Simulation summary

Crystal & Space group & Case & Method & Charge-state transition level (1+/0) referenced to the VBM [eV] & Charge-state transition level (1+/0) under the CBM [eV] & Charge-state transition level (0/2-) referenced to the VBM [eV] & Charge-state transition level (0/2-) under the CBM [eV] \\
\hline
MgNb2O6 & Pbcn, orthorhombic & native oxygen interstitial & r²SCAN with HSE06 band edges & 1.52 & 3.68 & 2.92 & 2.28 \\